r2SCAN gives the (010) face of Nb5Ru6Pd (Immm) (10.1 Å thick film) a mean distance to the nearest neighbour of 2.576 Å, a distance between the film's outermost nuclei of 9.482 Å and a shortest distance between two atoms of 2.476 Å. HSE06 gives a vanadium substitutional on W (site 2 of 2) in Ta2W3C5 (Cm) (1 in every 9 substituted) a density of states within about 0.4 eV of the Fermi level of 0.443 states/eV per atom.